Compound  Space group  System  Method  Remark  Conduction-band effective mass [m₀]  measured
Sr4SeTe3  Cmmm  -1.2% uniaxial strain along [100]  BLYP+D3  doubtful  0.33  -
SrCa3S4  Cmmm  -  BEEF-vdW  doubtful  0.46  -
Cs2BaClI3  Immm  -  BEEF-vdW  -  0.40  -
C6H14N2  P2_1/c  +0.75% biaxial strain in the (001) plane  r2SCAN+D3(BJ)  -  1.27  -
W3CrO12  Cm  at 20 GPa  r²SCAN  doubtful  1.35  -
AgReO4  I41cd  -  r²SCAN  doubtful: two programs disagree under PBEsol  3.55  -
Sr2MgBN3  P4/mmm  -  GGA-PBEsol  -  0.18  -
BiAs7O12  P1  -  HSE06+D3(BJ)  -  1.00  -
copper(I) dicyanamide  Cmcm  -  TASK  -  0.39  -
RbHgNO3Cl2  P63/mmc  -  r²SCAN  -  1.09  -
W3Se3S2Te  Cm  +4.5% shear strain between [100] and [010]  r2SCAN+D3(BJ)  -  0.63  -
Sc3BN4  Imm2  -  GGA-PBEsol  doubtful  0.50  -
Cu4Cl2IBr  I-4  -  GFN1-xTB (tight binding)  -  0.31  -
NICl6  P-42_1m  -  r2SCAN+D3(BJ)  -  1.53  -
C5H12N2S  P2_1/c  at 1 GPa  HSEsol  doubtful  3.08  -
IrSbTe  P213  -1% biaxial strain in the (111) plane  HSE  -  0.73  -
Mg2SiGeO6  P1  -0.75% uniaxial strain along [001]  GGA-PBEsol  doubtful: it relaxed to a cell whose proportions differ from the given one's by over 8%  0.38  -
Nb2Ir2GaBi  I-42d  on the lattice of Nb2Co2GaBi  DFT-LDA  doubtful  0.18  -
CsBe4As3  P4/mmm  -  GLLB-SC  -  0.37  -
Mg2LaTaO6  R-3  -  N12  doubtful  3.02  -
SbOBr  P4/nmm  +4.5% biaxial strain in the (001) plane, other dimensions held  rev-vdW-DF2  -  0.35  -
Mg2GaVO6  R3  -  r²SCAN  -  1.47  -
CaZrSeO6  P312  +1.6% biaxial strain in the (11-20) plane, other dimensions held  r²SCAN  -  0.58  -
InAlTeS2  Cm  -  rVV10  -  0.15  -
CaIn2SiO6  Cc  -1.2% biaxial strain in the (001) plane  r²SCAN  -  0.37  -
tungstia  P-42_1m  -0.8% uniaxial strain along [001]  GGA-PBEsol  doubtful  0.35  unstrained WO3 (P21/c): electron mass = 0.9 m_e (298 K, approximate value)
HfO3  Cmcm  -  N12  -  1.05  -
KNaTl2Cl8  I-4  -2% uniaxial strain along [100]  PBEsol+D3(BJ)  -  0.54  -
Ba2Lu2O5  C2/m  -  SCAN  -  0.41  -
C13H12Cl2N2OZn  P-1  -  MS0  doubtful  5.92  -
Sb4S3Se3  -  atomically thin sheet  GGA-PBEsol  -  0.16  -
K3TaSe3Te  Cmc2_1  -  r²SCAN  -  1.08  -